Computed values

Formula; Case; Theory; Remark; Result
non-crystalline HfO2 with 6.7 surface OH groups per square nanometer; "reaction [C4H9S]* + HfCl4 → Cl* + [C4H9S]HfCl3 at a full inhibitor layer of butanethiol (bound by BuSH + OH* → C4H9S* + H2O; 3.3 per nm²), supercell area of 1.19 nm²"; rev-vdW-DF2//r²SCAN+rVV10; "not checked against measurements; from a constrained structure, not a true saddle; one patch of a glass that a learned potential made; the products lie above the transition state"; ETS − E(separated reactants) -0.22 eV
pristine Ru(0001); "reaction AlMe3 → C3H8Al* + H* (by C-H scission; AlMe3 = trimethylaluminium) at a full inhibitor layer of butanethiol (bound by BuSH → C4H9S* + ½ H2; 5.7 per nm²), less one molecule per cell,, supercell area of 1.57 nm²"; optB88-vdW//r²SCAN+rVV10; "not checked against measurements; from a constrained structure, not a true saddle; the top may be a constrained point on the way into the layer"; "ETS − E(separated reactants) -0.17 eV; shift of the transition-state energy by the inhibitor, inhibited less uninhibited surface, each at its best site 0.93 eV"
non-crystalline TiO2 with 4.1 surface OH groups per square nanometer; "reaction [C5H5N]H* + HfCl4 → [C5H5N]HfCl3* + HCl at a full inhibitor layer of pyridine (bound by pyridine + H* → C5H6N*; 1.4 per nm²), less one molecule per cell,, supercell area of 1.46 nm²"; ωB97M-V//r²SCAN+rVV10; "not checked against measurements; one patch of a glass that a learned potential made"; "ETS − E(separated reactants) 0.49 eV; activation barrier from the adsorbed state 3.02 eV; overall reaction energy, separated reactants to separated products -0.27 eV"
pristine W(110); "reaction [C4H10O3P]H* + MoO2Cl2 → [C4H10O3P]MoOCl2(OH)* at a full inhibitor layer of butylphosphonic acid (bound by BuPO3H2 → PC4H10O3* + ½ H2; 5.4 per nm²), supercell area of 1.48 nm²"; optB88-vdW//r²SCAN+rVV10; not checked against measurements; "ETS − E(separated reactants) -0.29 eV; energy of the adsorbed products relative to the separated reactants -0.51 eV"
amorphous Si3N4 with 4.3 NH2 and 4.3 NH per 100 Å² of surface; "reaction [C11H19O2]* + Ru(EtCp)2 → EtCp* + [C11H19O2]Ru(EtCp) (Ru(EtCp)2 = bis(ethylcyclopentadienyl)ruthenium) at a full inhibitor layer of 2,2,6,6-tetramethyl-3,5-heptanedione (enol) (bound by Hthd + NH2* → C11H19O2* + NH3; 1.7 per nm²), less one molecule per cell,, supercell area of 1.16 nm²"; ωB97M-V//r²SCAN+rVV10; "not checked against measurements; from a constrained structure, not a true saddle; its edge-sharing tetrahedra may be unusually reactive; one patch of a glass that a learned potential made; the reference layer relaxed to a lower form; the slab has a lower form"; ETS − E(separated reactants) 6.56 eV
non-crystalline SiO2 with 4.1 surface OH groups per square nanometer; "reaction [C2H2N3]* + Ru(tmm)(CO)3 → [C2H2N3]Ru(tmm)(CO)2* + CO (Ru(tmm)(CO)3 = tricarbonyl(trimethylenemethane)ruthenium) at a full inhibitor layer of 1,2,4-triazole (bound by triazole + OH* → C2H2N3* + H2O; 3.4 per nm²), supercell area of 1.45 nm²"; r²SCAN+rVV10; "not checked against measurements; an unconfirmed saddle; one patch of a glass that a learned potential made; the slab has a lower form"; "ETS − E(separated reactants) 1.26 eV; activation barrier from the adsorbed state 1.86 eV"
non-crystalline Ta2O5 with 4.7 surface OH groups per square nanometer; "reaction O-H* + Ru(tmm)(CO)3 → O-Ru(CO)3(tmm·H)* (Ru(tmm)(CO)3 = tricarbonyl(trimethylenemethane)ruthenium) at a full inhibitor layer of (dimethylamino)trimethylsilane (bound by SiMe3(NMe2) + H* → SiC3H9* + C2H7N; 3.9 per nm²), less one molecule per cell,, supercell area of 1.27 nm²"; rev-vdW-DF2//r²SCAN+rVV10; "not checked against measurements; one patch of a glass that a learned potential made; the slab has a lower form"; "ETS − E(separated reactants) 1.52 eV; activation barrier from the adsorbed state 1.99 eV; shift of the transition-state energy by the inhibitor, inhibited less uninhibited surface, each at its best site 1.19 eV; energy of the adsorbed products relative to the separated reactants 0.72 eV"
vitreous La2Si2O7; reaction Si-O + H2O → Si-OH + H-O of one molecule with one Si-O bond, lowest of all such bonds tested; r²SCAN on r²SCAN+rVV10 geometries; "barely checked against measurements; a learned potential made the glass; probably about 0.2 eV too low, to judge by coupled cluster on molecules; the search is unsure in glasses with a metal; the attacked bond doesn't fully break"; barrier height ΔE‡ relative to the infinitely separated molecule and glass 0.30 eV
amorphous SiCN:H dielectric whose H atomic fraction is 39% (represented by Si36N22C28H54); reaction Si-N + NH3 → Si-NH2 + H-N of one molecule with one Si-N bond, averaged over 3 representative bonds; rev-vdW-DF2 on r²SCAN+rVV10 geometries; "barely checked against measurements; the glass is a bond-switching model; probably about 0.2 eV too low, to judge by coupled cluster on molecules; at some sites the attacked bond doesn't fully break; at some sites a higher saddle may lie on the way"; "barrier height ΔE‡ relative to the infinitely separated molecule and glass 2.28 eV; activation energy relative to the molecule's lowest-energy state next to the bond 2.42 eV"
non-crystalline Al2O3 with 7.2 surface OH groups per square nanometer; "reaction AlMe3 → AlMe2* + Me* (AlMe3 = trimethylaluminium) at a full inhibitor layer of aniline (bound by aniline + OH* → C6H6N* + H2O; 4.5 per nm²), supercell area of 1.11 nm²"; ωB97M-V//r²SCAN+rVV10; "not checked against measurements; from a constrained structure, not a true saddle; one patch of a glass that a learned potential made; the slab has a lower form"; "ETS − E(separated reactants) 1.22 eV; activation barrier from the adsorbed state 1.74 eV; shift of the transition-state energy by the inhibitor, inhibited less uninhibited surface, each at its best site 2.50 eV"
clean (100) surface of TiN; "reaction [C2H3O2]* + Mo(cht)(CO)3 → [C2H3O2]Mo(cht)(CO)2* + CO (Mo(cht)(CO)3 = tricarbonyl(cycloheptatriene)molybdenum) at a full inhibitor layer of acetic acid (bound by AcOH → C2H3O2* + ½ H2; 5.6 per nm²), supercell area of 1.78 nm²"; rev-vdW-DF2//r²SCAN+rVV10; "not checked against measurements; from a constrained structure, not a true saddle"; "ETS − E(separated reactants) 4.23 eV; activation barrier from the adsorbed state 4.72 eV"
pristine Cu(111); "reaction [CH3O3S]* + Ru(tmm)(CO)3 → [CH3O3S]Ru(tmm)(CO)2* + CO (Ru(tmm)(CO)3 = tricarbonyl(trimethylenemethane)ruthenium) at a full inhibitor layer of methanesulfonic acid (bound by MeSO3H → CH3SO3* + ½ H2; 5.4 per nm²), supercell area of 1.48 nm²"; optB88-vdW//r²SCAN+rVV10; "not checked against measurements; an unconfirmed saddle; the reference layer relaxed to a lower form"; "ETS − E(separated reactants) 1.27 eV; activation barrier from the adsorbed state 1.87 eV"